First-principles data

## Na and Y co-doped wurtzite ZnO (16.7% and 16.7% of cation sites, respectively), zero stress, one Zn32Na8Y8O48 special quasirandom structure (SQS), single-domain
r2SCAN+rVV10 results
remark: not checked against measurements
piezoelectric coefficient e31: -0.62 C/m²
piezoelectric coefficient e15: -0.48 C/m²
piezoelectric modulus e31,f of a laterally clamped film: -1.50 C/m²